We ran SevenNet-0 (machine-learned potential) on tetragonal Rb₂TeO₂F₄ (I4/m) (-2.25% uniaxial strain along [100]) and found that its elastic strain energy is 0.436 meV per atom and its uniaxial stress (tension positive) is -0.295 GPa.
We ran Stillinger-Weber (force field) on tetragonal ordered CdSe₀.₅Te₀.₅ (P-4m2) (+1% uniaxial strain along [100]) and found that its elastic strain energy is 0.603 meV per atom and its uniaxial stress (tension positive) is 0.630 GPa.
When VS (Pnma) (+0.8% uniaxial strain along [100]) is calculated with SevenNet-l3i5 (machine-learned potential), the elastic strain energy is 0.359 meV per atom and the uniaxial stress (tension positive) is 1.067 GPa.
We ran SevenNet-l3i5+D3(BJ) (machine-learned potential) on Sr4Zr3O10 (I4/mmm) (+2% uniaxial strain along [100]) and found that its elastic strain energy is 4.703 meV per atom and its uniaxial stress (tension positive) is 4.890 GPa.
When monoclinic Be₂KF₅ (C2) (-0.5% uniaxial strain along [001]) is calculated with r2SCAN, the elastic strain energy is 0.116 meV per atom and the uniaxial stress (tension positive) is -0.131 GPa.
When tetragonal ordered LaP₀.₂Sb₀.₈ (I4/mmm) (+3.6% biaxial strain in the (001) plane) is calculated with PET-OMat-S (machine-learned potential), the elastic strain energy is 32.62 meV per atom and the mean in-plane stress σ∥ (positive = tensile) is 3.931 GPa.
We ran MACE-MPA-0 (machine-learned potential) on orthorhombic Ga₄Zr₃ (Immm) (-1% biaxial strain in the (001) plane) and found that its elastic strain energy is 2.795 meV per atom and its mean in-plane stress σ∥ (positive = tensile) is -2.416 GPa.
We ran CHGNet 0.3.0 (machine-learned potential) on VFe4AlSi2 (R3m) (-2.4% uniaxial strain along [0001], other dimensions held) and found that its elastic strain energy is 6.771 meV per atom and its uniaxial stress (tension positive) is -8.255 GPa.
We ran r2SCAN+D3(BJ) on orthorhombic SiSe₂ (Ibam) (+1.5% biaxial strain in the (001) plane) and found that its elastic strain energy is 0.762 meV per atom and its mean in-plane stress σ∥ (positive = tensile) is 0.336 GPa.
We ran PET-OMAD-S (machine-learned potential) on Pb5SnS3Te3 (P3m1) (-2.4% uniaxial strain along [0001]) and found that its elastic strain energy is 1.841 meV per atom and its uniaxial stress (tension positive) is -0.751 GPa.
When Mg4Zn3CdSe8 (C2) (+3% uniaxial strain along [001]) is calculated with MACE-MPA-0 (machine-learned potential), the elastic strain energy is 3.611 meV per atom and the uniaxial stress (tension positive) is 1.464 GPa.
We ran MACE-MPA-0 (machine-learned potential) on rhombohedral RuKO₃ (R-3) (+4.5% biaxial strain in the (0001) plane) and found that its elastic strain energy is 40.76 meV per atom and its mean in-plane stress σ∥ (positive = tensile) is 9.265 GPa.
When orthorhombic ScYO₃ (Pnma) (-2% uniaxial strain along [001]) is calculated with PET-OMAD-S (machine-learned potential), the elastic strain energy is 3.172 meV per atom and the uniaxial stress (tension positive) is -4.185 GPa.
When In3Al2N4As (Imm2) (+1.6% biaxial strain in the (001) plane) is calculated with PET-MAD-S 1.6 (machine-learned potential), the elastic strain energy is 3.525 meV per atom and the mean in-plane stress σ∥ (positive = tensile) is 2.245 GPa.
When cubic Mn₃Ge (Pm-3m) (+1.5% uniaxial strain along [001]) is calculated with r2SCAN (remark: doubtful), the elastic strain energy is 1.190 meV per atom and the uniaxial stress (tension positive) is 2.105 GPa.
When lapieite (NiCuSbS₃) (+0.5% biaxial strain in the (001) plane) is calculated with SevenNet-l3i5+D3(BJ) (machine-learned potential) (remark: doubtful: it relaxed to a cell whose proportions differ from the given one's by over 8%), the elastic strain energy is 0.186 meV per atom and the mean in-plane stress σ∥ (positive = tensile) is 0.330 GPa.
We ran MEAM (force field) on rhombohedral Cu₃Pt₄ (R3) (-1.5% uniaxial strain along [1-100], other dimensions held) and found that its elastic strain energy is 2.903 meV per atom and its uniaxial stress (tension positive) is -4.581 GPa.
We ran MACE-MPA-0 (machine-learned potential) on rhombohedral Ga₃In₃PAs₅ (R3) (+0.5% uniaxial strain along [0001]) and found that its elastic strain energy is 0.214 meV per atom and its uniaxial stress (tension positive) is 0.523 GPa.
We ran PBEsol on CuAuBi2Te6 (Cm) (+2.4% uniaxial strain along [001]) and found that its elastic strain energy is 2.325 meV per atom and its uniaxial stress (tension positive) is 0.956 GPa.
We ran PBEsol on KNaTa2O6 (Amm2) (+3% biaxial strain in the (100) plane) and found that its elastic strain energy is 21.41 meV per atom and its mean in-plane stress σ∥ (positive = tensile) is 7.752 GPa.
We ran r2SCAN on tetragonal HgCuAgGeS₄ (I-4) (-2% uniaxial strain along [100]) and found that its elastic strain energy is 1.062 meV per atom and its uniaxial stress (tension positive) is -0.773 GPa.
We ran PET-OMat-S (machine-learned potential) on kesterite Cu2ZnSnSe4 (I-4) (+4.5% shear strain between [100] and [001]) and found that its elastic strain energy is 5.047 meV per atom and its τ_shear is 1.503 GPa.
When hexagonal Ag₃Ni₂Y₃ (P-62m) (-1% biaxial strain in the (0001) plane) is calculated with PET-OMAD-S (machine-learned potential), the elastic strain energy is 1.263 meV per atom and the mean in-plane stress σ∥ (positive = tensile) is -1.052 GPa.
We ran r2SCAN on C15 Al₂U (+0.8% uniaxial strain along [001]) (remark: doubtful) and found that its elastic strain energy is 0.703 meV per atom and its uniaxial stress (tension positive) is 1.394 GPa.